When Ni on the C site in 3C-CSi (electrically neutral, 1x10^20 defects/cc) is calculated with r²SCAN + T-matrix and Boltzmann transport (remark: this method missed its lab check), the average defect scattering rate of 2 THz phonons from mass contrast alone is 0.20 ns⁻¹, the average defect scattering rate of 3 THz phonons from mass contrast alone is 1.2 ns⁻¹, the average defect scattering rate of 4 THz phonons from mass contrast alone is 5.4 ns⁻¹, the average defect scattering rate of 6 THz phonons from mass contrast alone is 75 ns⁻¹, the average defect scattering rate of 8 THz phonons from mass contrast alone is 130 ns⁻¹ and the average defect scattering rate of 12 THz phonons from mass contrast alone is 49 ns⁻¹.
We ran r²SCAN + T-matrix and Boltzmann transport on P on the In site in GaInO4Zn (space group R3m) (ordered model, q = +2, n_def = 1×10²⁰ cm⁻³, without phonon-carrier scattering) (remark: this method missed its lab check on dopants that give free carriers; the real, disordered material conducts heat much less well) and found that its average defect scattering rate of 0.5 THz phonons from mass contrast alone is 0.0080 ns⁻¹, its average defect scattering rate of 1 THz phonons from mass contrast alone is 0.12 ns⁻¹, its average defect scattering rate of 1.5 THz phonons from mass contrast alone is 0.59 ns⁻¹, its average defect scattering rate of 2 THz phonons from mass contrast alone is 1.3 ns⁻¹, its average defect scattering rate of 3 THz phonons from mass contrast alone is 12 ns⁻¹ and its average defect scattering rate of 4 THz phonons from mass contrast alone is 23 ns⁻¹.
We ran r²SCAN + T-matrix and Boltzmann transport on Cr on the Ga site in monoclinic Ga2O3 (uncharged, at the octahedral gallium position, 3 unpaired e⁻, 1×10²⁰ defects per cm³) (remark: this method missed its lab check; leaves out scattering by the defect's spin or reorientation) and found that its average defect scattering rate of 1.5 THz phonons from mass contrast alone is 0.027 ns⁻¹, its average defect scattering rate of 2 THz phonons from mass contrast alone is 0.098 ns⁻¹, its average defect scattering rate of 3 THz phonons from mass contrast alone is 0.47 ns⁻¹, its average defect scattering rate of 4 THz phonons from mass contrast alone is 3.6 ns⁻¹ and its average defect scattering rate of 6 THz phonons from mass contrast alone is 7.8 ns⁻¹.
We ran PBEsol (partly with r²SCAN force constants) + T-matrix and Boltzmann transport on As on the Zn site in wurtzite OZn (space group P6_3mc) ([defect] = 1×10²⁰ cm⁻³, q = +1, ignoring scattering from mobile carriers) (remark: the same calculation in r2SCAN missed its lab check on dopants that give free carriers; rough, as an atom is too loosely held to be harmonic; rough, as it relaxed to another structure than r2SCAN's; that move may be an artifact of one k-point) and found that its average defect scattering rate of 1.5 THz phonons from mass contrast alone is 0.024 ns⁻¹, its average defect scattering rate of 2 THz phonons from mass contrast alone is 0.10 ns⁻¹, its average defect scattering rate of 3 THz phonons from mass contrast alone is 1.3 ns⁻¹ and its average defect scattering rate of 4 THz phonons from mass contrast alone is 1.4 ns⁻¹.
We ran PBEsol (partly with r²SCAN force constants) + T-matrix and Boltzmann transport on Au on the Al site in alpha-Al2O3 ([defect] = 1×10²⁰ cm⁻³, q = +2, ignoring scattering from mobile carriers) (remark: the same calculation in r2SCAN missed its lab check on dopants that give free carriers) and found that its average defect scattering rate of 2 THz phonons from mass contrast alone is 6.2 ns⁻¹, its average defect scattering rate of 3 THz phonons from mass contrast alone is 130 ns⁻¹, its average defect scattering rate of 4 THz phonons from mass contrast alone is 460 ns⁻¹, its average defect scattering rate of 6 THz phonons from mass contrast alone is 72 ns⁻¹, its average defect scattering rate of 8 THz phonons from mass contrast alone is 66 ns⁻¹ and its average defect scattering rate of 12 THz phonons from mass contrast alone is 39 ns⁻¹.
We ran HSE06 (partly with r²SCAN force constants) + T-matrix and Boltzmann transport on Ta on the Al site in 2H-AlN (neutral defect with 2 unpaired electrons, concentration 1 × 10²⁰ cm⁻³) (remark: the same calculation in r2SCAN missed its lab check; leaves out scattering by the defect's spin or reorientation) and found that its average defect scattering rate of 2 THz phonons from mass contrast alone is 7.0 ns⁻¹, its average defect scattering rate of 3 THz phonons from mass contrast alone is 120 ns⁻¹, its average defect scattering rate of 4 THz phonons from mass contrast alone is 540 ns⁻¹, its average defect scattering rate of 6 THz phonons from mass contrast alone is 88 ns⁻¹, its average defect scattering rate of 8 THz phonons from mass contrast alone is 58 ns⁻¹ and its average defect scattering rate of 12 THz phonons from mass contrast alone is 76 ns⁻¹.
When substitutional Ba in cubic diamond (C) (electrically neutral, 1x10^20 defects/cc) is calculated with r²SCAN + T-matrix and Boltzmann transport (remark: this method missed its lab check), the average defect scattering rate of 4 THz phonons from mass contrast alone is 9.7 ns⁻¹, the average defect scattering rate of 6 THz phonons from mass contrast alone is 270 ns⁻¹, the average defect scattering rate of 8 THz phonons from mass contrast alone is 640 ns⁻¹, the average defect scattering rate of 12 THz phonons from mass contrast alone is 92 ns⁻¹, the average defect scattering rate of 16 THz phonons from mass contrast alone is 58 ns⁻¹ and the average defect scattering rate of 24 THz phonons from mass contrast alone is 76 ns⁻¹.
When P on the N site in beta-N4Si3 (6h N site, charge +1, 1 unpaired electron, no free-carrier scattering, 1e20 defects/cm³) is calculated with HSE06 (partly with r²SCAN force constants) + T-matrix and Boltzmann transport (remark: the same calculation in r2SCAN missed its lab check on dopants that give free carriers; leaves out scattering by the defect's spin or reorientation; this method makes the pure crystal's conductivity far too high), the average defect scattering rate of 2 THz phonons from mass contrast alone is 0.051 ns⁻¹, the average defect scattering rate of 3 THz phonons from mass contrast alone is 0.46 ns⁻¹, the average defect scattering rate of 4 THz phonons from mass contrast alone is 1.2 ns⁻¹, the average defect scattering rate of 6 THz phonons from mass contrast alone is 25 ns⁻¹, the average defect scattering rate of 8 THz phonons from mass contrast alone is 36 ns⁻¹ and the average defect scattering rate of 12 THz phonons from mass contrast alone is 29 ns⁻¹.
We ran HSE06 (partly with r²SCAN force constants) + T-matrix and Boltzmann transport on N on Si's site in diamond cubic Si (space group Fd-3m) (charge -1, N relaxed off the site, no free-carrier scattering, 1e20 defects/cm³) (remark: the same calculation in r2SCAN missed its lab check on dopants that give free carriers; from a small supercell, whose images affect the defect strongly) and found that its average defect scattering rate of 1 THz phonons from mass contrast alone is 0.0064 ns⁻¹, its average defect scattering rate of 1.5 THz phonons from mass contrast alone is 0.033 ns⁻¹, its average defect scattering rate of 2 THz phonons from mass contrast alone is 0.11 ns⁻¹, its average defect scattering rate of 3 THz phonons from mass contrast alone is 0.75 ns⁻¹, its average defect scattering rate of 4 THz phonons from mass contrast alone is 4.6 ns⁻¹ and its average defect scattering rate of 6 THz phonons from mass contrast alone is 17 ns⁻¹.
We ran r²SCAN + T-matrix and Boltzmann transport on O on the P site in zinc blende BP (1 × 10²⁰ cm⁻³ neutral defects, each with 1 unpaired spin) (remark: this method missed its lab check; leaves out scattering by the defect's spin or reorientation) and found that its average defect scattering rate of 1.5 THz phonons from mass contrast alone is 0.0079 ns⁻¹, its average defect scattering rate of 2 THz phonons from mass contrast alone is 0.025 ns⁻¹, its average defect scattering rate of 3 THz phonons from mass contrast alone is 0.13 ns⁻¹, its average defect scattering rate of 4 THz phonons from mass contrast alone is 0.42 ns⁻¹, its average defect scattering rate of 6 THz phonons from mass contrast alone is 2.5 ns⁻¹ and its average defect scattering rate of 8 THz phonons from mass contrast alone is 12 ns⁻¹.